Simulation summary

According to transition-state theory on r²SCAN+rVV10, the reaction O-H* + HfCp2Me2 → O-Hf(C5H5)2Me* + CH4 (HfCp2Me2 = bis(cyclopentadienyl)dimethylhafnium) at a full inhibitor layer of trimethoxy(propyl)silane (bound by Si(nPr)(OMe)3 + H* → SiC5H13O2* + CH4O; 2.8 per nm²) on amorphous SiO2 surface with an OH density of 4.1 nm⁻² (A = 1.45 nm², P = 10 Pa) (remark: not checked against measurements; from a constrained structure, not a true saddle; one patch of a glass that a learned potential made; the slab has a lower form; with estimated vibrations) has a base-10 logarithm of the Arrhenius A factor for reaction from the adsorbed precursor state in s⁻¹ at 250 °C of 12.1 and a base-10 logarithm of the unimolecular rate constant from the adsorbed state in s⁻¹ at 250 °C of -31.6.
According to transition-state theory on r²SCAN+rVV10, the reaction RuO3(OH)* + H2 → RuHO2(OH)2* on Cu2O(100) with 5.6 bridging OH per nm² (a model of copper's native oxide), carrying the product of O-H* + RuO4 → O-RuO3(OH)* (A = 1.43 nm², P = 10 Pa) (remark: not checked against measurements; a spin crossing wasn't calculated; the precursor's own reaction is doubtful; with estimated vibrations) has a base-10 logarithm of the Arrhenius A factor for reaction from the adsorbed precursor state in s⁻¹ at 250 °C of 10.8 and a base-10 logarithm of the unimolecular rate constant from the adsorbed state in s⁻¹ at 250 °C of -1.7.
At the transition-state theory on r²SCAN+rVV10 level, the reaction MoF6 → MoF6* (between the inhibitors) at a full inhibitor layer of aniline (bound by aniline → C6H6N* + ½ H2; 4.5 per nm²), less one molecule per cell, on bare TiN(100) slab (A = 1.78 nm², P = 10 Pa) (remark: not checked against measurements; from a constrained structure, not a true saddle; the adsorbed precursor is ionized, so this holds only at about one per cell; the top may be a constrained point on the way into the layer; with estimated vibrations) shows a base-10 logarithm of the Arrhenius A factor for reaction from the adsorbed precursor state in s⁻¹ at 400 °C of 12.2 and a base-10 logarithm of the unimolecular rate constant from the adsorbed state in s⁻¹ at 400 °C of 11.6.
At the transition-state theory on r²SCAN+rVV10 level, the reaction MoOCl4 → MoCl4* + O* on Ru(0001)-(2×2)-O (0.25 ML, hcp sites) (A = 1.01 nm², P = 10 Pa) (remark: this method missed its lab check on sticking probabilities; a higher saddle may lie on the way; with estimated vibrations) shows a base-10 logarithm of the Arrhenius A factor for reaction from the adsorbed precursor state in s⁻¹ at 250 °C of 13.9 and a base-10 logarithm of the unimolecular rate constant from the adsorbed state in s⁻¹ at 250 °C of 7.0.
According to transition-state theory on r²SCAN+rVV10, the reaction NH2* + BuCCH → C6H9* + NH3 (BuCCH = 1-hexyne) on amorphous Si3N4 with surface densities of 4.3 NH2 and 4.3 NH per nm² (A = 1.16 nm², P = 10 Pa) (remark: this method missed its lab check on sticking probabilities; its edge-sharing tetrahedra may be unusually reactive; one patch of a glass that a learned potential made; the slab has a lower form; with estimated vibrations) has a base-10 logarithm of the Arrhenius A factor for reaction from the adsorbed precursor state in s⁻¹ at 250 °C of 12.1 and a base-10 logarithm of the unimolecular rate constant from the adsorbed state in s⁻¹ at 250 °C of -7.0.
According to transition-state theory on r²SCAN+rVV10, the reaction FC6H4NH2 → C6H5FN* + H* (by C-H scission) on clean Mo(110) surface (A = 1.12 nm², P = 10 Pa) (remark: this method missed its lab check on sticking probabilities; with estimated vibrations) has a base-10 logarithm of the Arrhenius A factor for reaction from the adsorbed precursor state in s⁻¹ at 250 °C of 13.4 and a base-10 logarithm of the unimolecular rate constant from the adsorbed state in s⁻¹ at 250 °C of 5.7.
According to transition-state theory on r²SCAN+rVV10, the reaction O-H* + Hf(NMe2)4 → O-Hf(NMe2)3* + HNMe2 (Hf(NMe2)4 = tetrakis(dimethylamido)hafnium) at a full inhibitor layer of butylphosphonic acid (bound by BuPO3H2 + OH* → PC4H10O3* + H2O; 3.4 per nm²), less one molecule per cell, on amorphous TiO2 with 4.1 OH per nm² (1.46 nm² cell, gas at 10 Pa) (remark: not checked against measurements; an unconfirmed saddle; one patch of a glass that a learned potential made; the reference layer relaxed to a lower form; with estimated vibrations) has a base-10 logarithm of the Arrhenius A factor for reaction from the adsorbed precursor state in s⁻¹ at 250 °C of 13.1 and a base-10 logarithm of the unimolecular rate constant from the adsorbed state in s⁻¹ at 250 °C of 5.7.
At the transition-state theory on r²SCAN+rVV10 level, the reaction O-H* + Mo(PhEt)2 → O-Mo(PhEt)(PhEt·H)* (Mo(PhEt)2 = bis(ethylbenzene)molybdenum) at a full inhibitor layer of butylphosphonic acid (bound by BuPO3H2 + OH* → PC4H10O3* + H2O; 5.4 per nm²), less one molecule per cell, on amorphous Al2O3 surface with an OH density of 7.2 nm⁻² (A = 1.11 nm², P = 10 Pa) (remark: not checked against measurements; crowded by its periodic images; from a constrained structure, not a true saddle; one patch of a glass that a learned potential made; the reference layer relaxed to a lower form; the slab has a lower form; with estimated vibrations) shows a base-10 logarithm of the Arrhenius A factor for reaction from the adsorbed precursor state in s⁻¹ at 250 °C of 12.2 and a base-10 logarithm of the unimolecular rate constant from the adsorbed state in s⁻¹ at 250 °C of -68.4.
According to transition-state theory on r²SCAN+rVV10, the reaction O-[C5H13O2Si]* + Hf(NEtMe)4 → O-Hf(NEtMe)3* + [C5H13O2Si]NEtMe* (Hf(NEtMe)4 = tetrakis(ethylmethylamido)hafnium) at a full inhibitor layer of trimethoxy(propyl)silane (bound by Si(nPr)(OMe)3 + H* → SiC5H13O2* + CH4O; 2.5 per nm²), less one molecule per cell, on amorphous HfO2 surface with an OH density of 6.7 nm⁻² (A = 1.19 nm², P = 10 Pa) (remark: not checked against measurements; an unconfirmed saddle; crowded by its periodic images; one patch of a glass that a learned potential made; with estimated vibrations) has a base-10 logarithm of the Arrhenius A factor for reaction from the adsorbed precursor state in s⁻¹ at 250 °C of 10.1 and a base-10 logarithm of the unimolecular rate constant from the adsorbed state in s⁻¹ at 250 °C of -6.9.
According to transition-state theory on r²SCAN+rVV10, the reaction Ru(tmm)(CO)3 → Ru(tmm)(CO)2* + CO (Ru(tmm)(CO)3 = tricarbonyl(trimethylenemethane)ruthenium) at a full inhibitor layer of aniline (bound by aniline + OH* → C6H6N* + H2O; 3.8 per nm²) on model Ru native oxide: disordered RuO2 overlayer on Ru(0001), 3.8 OH per nm² (A = 1.57 nm², P = 10 Pa) (remark: not checked against measurements; from a constrained structure, not a true saddle; one patch of a glass that a learned potential made; with estimated vibrations) has a base-10 logarithm of the Arrhenius A factor for reaction from the adsorbed precursor state in s⁻¹ at 250 °C of 12.4 and a base-10 logarithm of the unimolecular rate constant from the adsorbed state in s⁻¹ at 250 °C of -22.2.
At the transition-state theory on r²SCAN+rVV10 level, the reaction [C2H5O]* + HfCp(NMe2)3 → NMe2* + [C2H5O]Hf(C5H5)(NMe2)2 (HfCp(NMe2)3 = (cyclopentadienyl)tris(dimethylamido)hafnium) at a full inhibitor layer of ethanol (bound by EtOH → C2H5O* + ½ H2; 6.7 per nm²) on clean W(110) surface (A = 1.48 nm², P = 10 Pa) (remark: not checked against measurements; an inhibitor lifts off the surface, over an unknown barrier; from a constrained structure, not a true saddle; with estimated vibrations) shows a base-10 logarithm of the Arrhenius A factor for reaction from the adsorbed precursor state in s⁻¹ at 250 °C of 8.2 and a base-10 logarithm of the unimolecular rate constant from the adsorbed state in s⁻¹ at 250 °C of -35.4.
According to transition-state theory on r²SCAN+rVV10, the reaction Si-H* + SiH3Cl → Si-SiH3* + HCl on Si(110) surface with each topmost Si atom capped by one hydrogen atom (A = 1.25 nm², P = 10 Pa) (remark: this method missed its lab check on sticking probabilities; with estimated vibrations) has a base-10 logarithm of the Arrhenius A factor for reaction from the adsorbed precursor state in s⁻¹ at 250 °C of 11.4 and a base-10 logarithm of the unimolecular rate constant from the adsorbed state in s⁻¹ at 250 °C of -9.9.